NV (P$\bar{6}$m2), vacancy-mediated Mo diffusion, on the V sublattice, in a pair with one V vacancy by optB86b-vdW on r2SCAN geometries (remark: not checked against measurements) => solute-vacancy binding energy (positive if they attract) 0.45 eV
IrSi (Pnma), vacancy-mediated Al diffusion, Si-site species + V_Si pair, cell setting with b < a < c by optB86b-vdW on r2SCAN geometries (remark: not checked against measurements) => solute-vacancy binding energy (positive if they attract) 0.12 eV
Al$_3$Ru$_2$ (I4/mmm), vacancy-mediated Cu diffusion, substitutional on the Ru site, paired with V_Ru by RPBE on r2SCAN geometries (remark: not checked against measurements) => solute-vacancy binding energy (positive if they attract) 0.31 eV
CMo$_2$ (Pbcn), vacancy-mediated Ag diffusion, substituting for Mo, with an Mo vacancy partner, cell setting a < c < b by RPBE on r2SCAN geometries (remark: not checked against measurements) => solute-vacancy binding energy (positive if they attract) 0.47 eV
RhAl (Pm-3m), Ge migration by the vacancy mechanism, on Al's site, paired with a vacancy of Al by PBEsol on r2SCAN geometries (remark: not checked against measurements) => solute-vacancy binding energy (positive if they attract) 0.38 eV
CMo (P$\bar{6}$m2), vacancy-mediated Pd diffusion, substitutional on the Mo site, paired with V_Mo by PBEsol on r2SCAN geometries (remark: not checked against measurements) => solute-vacancy binding energy (positive if they attract) 0.71 eV
B$_2$Nb (P6/mmm), vacancy-mediated Mg diffusion, substitutional on the Nb site, paired with V_Nb by optB86b-vdW on r2SCAN geometries (remark: not checked against measurements) => solute-vacancy binding energy (positive if they attract) 0.03 eV
CW (P$\bar{6}$m2), vacancy-mediated In diffusion, substitutional on the W site, paired with V_W by RPBE on r2SCAN geometries (remark: not checked against measurements) => solute-vacancy binding energy (positive if they attract) 0.90 eV